Calculations on K2PbO3 (space group Cmc21) with r²SCANh (remark: without LO-TO splitting) yield a top zone-centre optical mode of 612 1/cm. With r2SCAN, we obtain for Sr4GaON3 (space group Pbca) (remark: without LO-TO splitting) a top zone-centre optical mode of 707 1/cm.